Simulation summary

H6 Mg2 Sr1 (P-31m) by hybrid DFT (HSE06) => energy of formation -0.34 eV/atom
Cu1 Ni7 (Fm-3m) by PET-OMat-S (machine-learned potential) => energy of formation 0.02 eV/atom
monoclinic AlNbO4 by BEEF-vdW (remark: doubtful: it includes the strain energy of another functional's geometry) => energy of formation -2.90 eV/atom
As2 Ba1 Mg1 (P-6m2) by DFT-PBEsol => energy of formation -0.71 eV/atom
Co1 Li1 Na1 O4 Sn1 (P2/m) by hybrid DFT (HSE06) => energy of formation -1.71 eV/atom
Pt1 Rh1 Ti2 Zn2 (P-6m2) by rev-vdW-DF2 => energy of formation -0.58 eV/atom
Ge1 Mo1 Ti1 (I4/mmm) by hybrid DFT (HSE06) (remark: doubtful: it includes the strain energy of another functional's geometry) => energy of formation -0.46 eV/atom
Br1 Cl5 Rb2 Ti1 (I4mm) by MS1 => energy of formation -1.90 eV/atom
Si2Ge3C (Imm2) by r2SCAN-L => energy of formation 0.30 eV/atom
Al1 O6 Sr2 Ta1 (I4/m) by DFT (r2SCAN) => energy of formation -3.37 eV/atom
Al4 Cu2 Ir1 Ru1 (P3m1) by DFT (r2SCAN) => energy of formation -0.45 eV/atom
ordered Sr0.5Ca0.5O (I4_1/amd) by PBEsol+D3(BJ) => energy of formation -3.16 eV/atom
Cu2 Pt1 Rh1 (Cmmm) by optB88-vdW => energy of formation 0.02 eV/atom
S1 Se3 Sn1 Zr1 (Cm) by r2SCAN+rVV10 => energy of formation -1.08 eV/atom
CaMgPd2Ge2 (P-3m1) by DFT (r2SCAN) => energy of formation -0.69 eV/atom
Pb3MgSe2Te2 (R3m) by rev-vdW-DF2 (remark: doubtful: it includes the strain energy of another functional's geometry) => energy of formation -0.61 eV/atom
Hg1 Pb5 Se6 (C2/m) by hybrid DFT (HSE06) => energy of formation -0.51 eV/atom
Ba2 Pd1 Pt1 Te2 (Pc) by DFT (r2SCAN) => energy of formation -1.32 eV/atom
Al1 In1 Li2 S2 Se2 (C2) by DFT (LDA) => energy of formation -1.08 eV/atom
Ti4Cu (I4/mmm) by DFT (r2SCAN) => energy of formation -0.04 eV/atom
ordered Sn2.5Si1.5C (R3m) by DFT-PBEsol => energy of formation 0.50 eV/atom
Mg2 O1 S1 (Pmmn) by mBEEF => energy of formation -2.24 eV/atom
TiTaW2Mo4 (P4/mmm) by DFT (r2SCAN) => energy of formation -0.14 eV/atom
Au4 Ti1 (I4/mmm) by vdW-DF-cx (remark: doubtful: it relaxed to a cell whose proportions differ from the given one's by over 8%) => energy of formation -0.05 eV/atom
Lu1 N2 Sc1 (R3m) by r2SCAN+D3(BJ) (remark: doubtful: it includes the strain energy of another functional's geometry) => energy of formation -2.19 eV/atom
Ga1 Hf1 Pt6 (P4/mmm) by MS0 (remark: doubtful: it includes the strain energy of another functional's geometry) => energy of formation -0.83 eV/atom
Hg4 S1 Se2 Te1 (Amm2) by r2SCAN+D3(BJ)-ATM => energy of formation -0.21 eV/atom
Al2 N1 P1 (P3m1) by PET-OMat-S (machine-learned potential) => energy of formation -0.71 eV/atom
Cd1 In2 O6 Pb1 (R-3) by DFT-PBEsol => energy of formation -1.24 eV/atom
Al2 Cu2 Rh1 (Cm) by DFT (LDA) (remark: doubtful: it includes the strain energy of another functional's geometry) => energy of formation -0.46 eV/atom
Si6 Ta1 V1 Zr1 (P2) by DFT-PBEsol => energy of formation -0.57 eV/atom
Hg1 Se4 Te1 Zn4 (Imm2) by AM05 (remark: doubtful: it includes the strain energy of another functional's geometry) => energy of formation -0.50 eV/atom